Computed values

Q: What does HSE06 give for MgSnSb2 (P-4m2)?
A: The calculated least direct gap is 0.30 eV and the calculated band gap with spin-orbit coupling is 0.08 eV.